DFT results

| Compound | Method | Remark | Interstitial O migration energy along [1-10] [eV] | Interstitial O migration energy along [11-4] [eV] |
|---|---|---|---|---|
| O diffusion along the Σ9 (221)[1-10] STGB in fcc Rh | r²SCAN | this method missed its lab check | 0.19 | 1.53 |